Simulation summary

| Crystal | Space group | Case | Method | Work function φ [eV] |
|---|---|---|---|---|
| (110) Pd<sub>8</sub>Ag surface | I4/mmm | 11.7 Å film | PBEsol | 5.22 |
| BaZn2InSn | P4/nmm | (100) surface, 9.3 Å film | HSE06 | 3.50 |